- hexagonal SiC (carborundum) (P6₃mc, No. 186), interstitial Ni atom at an edge-type threading dislocation (a-type), polytype 4H, 1/3⟨11-20⟩(11̄00) slip system, ξ = [0001], minimum-energy core among those found, linear defect density of 1 per 10.1 Å: r2SCAN meta-GGA nearest-neighbor distance of Ni at the dislocation core, charge state 0 2.04 angstrom, Loewdin partial charge of the nickel atom at the dislocation core, for overall defect charge 0 0.69 e, lowest-energy site to core center distance (q = 0) 0.4 angstrom, excess Voronoi volume, in the undecorated dislocation core, of the lowest-energy site for defect charge 0 21.1 %
- gaseous SiF3(iPr-amd), name: (N,N'-diisopropylacetamidinato)trifluorosilane: r2SCAN-D4//ωB97X-D3(BJ) (remark: not checked against measurements) IE_v 8.24 eV, AIE 7.92 eV
- RC for gas-phase oxidative addition of CH₃OH at Ir(Me-amd)(CO) (→ IrH(Me-amd)(CH₃O)(CO)), singlet; Me-amd: N,N'-dimethylacetamidinate: PBE0-D3(BJ)//ωB97X-D3(BJ) (remark: not checked against measurements) H − H(separated reactants) at 298 K -110.9 kJ/mol
- bare Si0.5Ge0.5(100), with buckled dimers (p(2×2)), C atom (bonded to 2 O, and to Ge of the surface) of intact adsorbed CO2, coverage 0.82 per nm²: HSE06 ΔSCF on r2SCAN+rVV10 geometries (remark: not checked against measurements; one random arrangement of the alloy; less sure, as electrons probably drifted into a level that the hole pulls down) C 1s binding energy shift relative to C bonded to 2 O in gas-phase CO₂ -5.77 eV
- clean (001)-oriented monoclinic HfO₂ surface, O atom (bonded to C, and to Hf of the surface) of intact adsorbed CoCp(CO)2, adsorbate coverage of 0.95 per nm²: r2SCAN on r2SCAN+rVV10 geometries (remark: the surface is metastable, as it has a lower form; a bond of the surface opens) Bader atomic charge q(O) in the electronic ground state -1.26 e
- rhombohedral barium metatitanate (R3m, No. 160), P interstitial: r2SCAN meta-GGA (remark: this charge state isn't settled) Bader charge of the P atom in charge state +5 3.89 e, Bader charge of the P atom in charge state +3 2.70 e, Bader charge of the P atom in charge state -1 0.12 e
- rhombohedral perovskite lanthanum aluminium oxide, Mo interstitial, chemical potentials referenced to the elemental phases: r2SCAN with HSE06 band edges (remark: a lower state may be missing; not checked against measurements) formation energy with the Fermi level at midgap 8.48 eV, stable charge state q at midgap EF 2 e
- a-InZnO (In:Zn = 1:2), O atom (bonded to 3 In and 1 Zn at 1.99 to 2.32 Å), no defects, quench #5: r2SCAN meta-GGA (remark: such values missed their lab check; a learned potential made the glass; the sign means little, as η is near 1) oxygen-17 quadrupolar coupling C_Q -3.75 MHz, quadrupolar asymmetry parameter ηQ 0.92